First-principles data

formula & space group & case & theory & remark & result \\
\hline
beta-gallia & C2/m & pair made of H at an interstitial site and a substitutional Li impurity at the Ga site, charge 0, spin 1/2, on the Ga site with 4 O at a mean 1.84 Å, about C1 symmetry, nucleus: Ga with 4 O at 1.82 to 1.89 Å, 1.89 Å from the atom with the most spin & r2SCAN on HSE06 geometries & the sign means little, as η is near 1 & CQ(⁶⁹Ga) -21.3 MHz \\
wurtzite gallium mononitride & P6_3mc & pair made of a substitutional Cd impurity at the Ga site and a substitutional Ca impurity at the Ga site, charge +1, spin 3/2, about C1 symmetry, nucleus: Ga with 4 N at 1.91 to 1.94 Å, 5.45 Å from the atom with the most spin & DD-PBE0 on HSE06 geometries & a state with opposed spins is lower; the ground state is unsure & CQ(⁶⁹Ga) 10.0 MHz; Voronoi spin population of the atom -0.005 electrons \\
alpha-quartz SiO2 & P3221 & Ga on Si's site next to Sn on Si's site, charge 0, spin 1/2, about C1 symmetry, nucleus: Ga with 4 O at 1.75 to 1.98 Å, part of the defect, 1.98 Å from the atom with the most spin & PBEsol on HSE06 geometries & - & CQ(⁶⁹Ga) 55.8 MHz; Voronoi spin population of the atom -0.009 electrons \\
monoclinic ZrO2 & P21/c & Ga on Zr's site next to Ta on Zr's site, charge +1, spin 1/2, about C1 symmetry, nucleus: Ga with 6 O at 1.91 to 2.15 Å, part of the defect, 2.15 Å from the atom with the most spin & HSE06 hybrid DFT & a lower, rearranged state exists & CQ(⁶⁹Ga) 21.9 MHz; electric field gradient asymmetry parameter 0.80; Voronoi spin population of the atom -0.007 electrons; Ns↑ − Ns↓ in the atom's PAW sphere -0.003 electrons; p-projected spin magnetization within the atom's PAW sphere -0.005 electrons; d-projected spin magnetization within the atom's PAW sphere -0.001 electrons \\
B1 magnesium monoxide & - & pair made of a substitutional Ti impurity at the Mg site and a substitutional Ga impurity at the Mg site, charge -1, spin 1, about C2v symmetry, nucleus: Ga with 6 O at 2.18 to 2.43 Å, part of the defect, 2.74 Å from the atom with the most spin & r2SCAN on HSE06 geometries & - & CQ(⁶⁹Ga) -14.8 MHz; Voronoi spin population of the atom -0.013 electrons \\